We ran LAK on Nb3CoNi2Si3 (P3m1) (remark: doubtful: the average over energy may be far from the value at the Fermi level itself, and can even change the other way) and found that its density of states within about 0.2 eV of the Fermi level is 0.459 states/eV per atom.
When Ga3Mn2 (P-3m1) (-2.4% isotropic strain within the (0001) plane) is calculated with PET-OMat-S (machine-learned potential), the volume is 15.0 Å³ per atom.
When As2Ir2O7 (Fd-3m) is calculated with MACE-MPA-0 (machine-learned potential) (remark: without LO-TO splitting), the highest zone-center phonon frequency is 656 cm⁻¹.
We ran r2SCAN50 on 1T-NiLi2O2 (↑↑↓ spin order) and found that its theoretical band gap is 9.47 eV.